Simulation summary

r2SCAN+rVV10 run on Si(100)-(2×1) surface made up of H–Si–Si–OH dimers with all OH groups on one side of the row, band of the Si-O stretch of O bonded to Mo and Si (mixed with the Mo-O stretch of O bonded to Mo and Si; bend of OH bonded to Si; one mode per cell) at the reacting site after the step O-H* + MoO2Cl2 → O-MoO2Cl* + HCl, 1.2 nm² supercell (remark: not checked against measurements; this method's intensities are noisy on Si and Ge, and weak ones by twofold or more; the product may have lower forms) finished: out-of-plane IR intensity per cell = 31 km/mol
DFT-PBEsol run on α-cristobalite SiO2(101) surface with 4.9 single silanol groups per nm², band of the bend of OH bonded to Si (one mode per cell) at the reacting site after the step O-H* + GaMe3 → O-GaMe2* + CH4, 1.6 nm² supercell (remark: not checked against measurements; the product may have lower forms) finished: out-of-plane IR intensity per cell = 38 km/mol